Simulation summary

AlIn2Ag (R3m)
functional: r2SCAN meta-GGA
mean Bader basin volume (Ag): 23.0 Å³
mean Bader basin volume (In): 23.9 Å³
mean Bader basin volume (Al): 14.3 Å³

brannerite-type CuV2O6 (C2/m)
functional: r2SCAN meta-GGA
mean Bader basin volume (Cu): 9.1 Å³
mean Bader basin volume (V): 6.8 Å³
mean Bader basin volume (O): 12.7 Å³

GaZnCu (Pnma)
functional: r2SCAN meta-GGA
mean Bader basin volume (Cu): 13.3 Å³
mean Bader basin volume (Zn): 14.9 Å³
mean Bader basin volume (Ga): 16.6 Å³

Ga6IrRh5 (Immm)
functional: r2SCAN meta-GGA
mean Bader basin volume (Rh): 16.2 Å³
mean Bader basin volume (Ir): 18.5 Å³
mean Bader basin volume (Ga): 10.6 Å³

SnAu2MgSr (I-4m2)
functional: r2SCAN meta-GGA
mean Bader basin volume (Sr): 20.1 Å³
mean Bader basin volume (Mg): 7.1 Å³
mean Bader basin volume (Au): 33.2 Å³
mean Bader basin volume (Sn): 27.1 Å³

KFeInH6 (P312)
functional: r2SCAN meta-GGA
mean Bader basin volume (K): 22.4 Å³
mean Bader basin volume (Fe): 11.1 Å³
mean Bader basin volume (In): 18.2 Å³
mean Bader basin volume (H): 8.7 Å³

L21 AlHfCu2
functional: r2SCAN meta-GGA
mean Bader basin volume (Cu): 17.1 Å³
mean Bader basin volume (Hf): 13.7 Å³
mean Bader basin volume (Al): 10.5 Å³

BiAuPd5 (P4/mmm)
functional: r2SCAN meta-GGA
mean Bader basin volume (Pd): 16.9 Å³
mean Bader basin volume (Au): 17.6 Å³
mean Bader basin volume (Bi): 21.3 Å³

Mn3Co3Sb2O16 (P1)
functional: r2SCAN+U
mean Bader basin volume (Co): 7.1 Å³
mean Bader basin volume (Mn): 6.7 Å³
mean Bader basin volume (Sb): 9.2 Å³
mean Bader basin volume (O): 12.1 Å³

Mg4Pt2AlSi (P-6m2)
functional: r2SCAN meta-GGA
mean Bader basin volume (Mg): 6.3 Å³
mean Bader basin volume (Pt): 41.4 Å³
mean Bader basin volume (Al): 9.8 Å³
mean Bader basin volume (Si): 20.4 Å³

Ir3RuCa2Ge4 (P-4m2)
functional: r2SCAN meta-GGA
mean Bader basin volume (Ca): 13.1 Å³
mean Bader basin volume (Ru): 19.4 Å³
mean Bader basin volume (Ir): 24.1 Å³
mean Bader basin volume (Ge): 15.5 Å³

C7H5BrCl2O2 (P-1)
functional: r2SCAN+rVV10
mean Bader basin volume (C): 9.1 Å³
mean Bader basin volume (H): 5.3 Å³
mean Bader basin volume (O): 14.6 Å³
mean Bader basin volume (Br): 33.2 Å³
mean Bader basin volume (Cl): 28.7 Å³